Compound	Symmetry	Functional	Bulk modulus K [GPa]
Ga5Al3Se12	R3m	r²SCAN+rVV10	39
CdZrSnS4	Imma	r²SCAN+rVV10	61